DFT results

Crystal & Symmetry & Case & Method & Remark & μ$_{p}$ (∥ stress, 300 K) [cm² V⁻¹ s⁻¹] \\
\hline
CuPt-ordered InAlP2 & R3m & +1% uniaxial strain along [0001] & PBEsol on HSE06 bands + SOC & doubtful & 56.66 \\
trigonal GeSi$_{2}$ & #156 & uniaxial strain ∥ [0001]: -2.4% & PBEsol on HSE06 bands + SOC & - & 6578 \\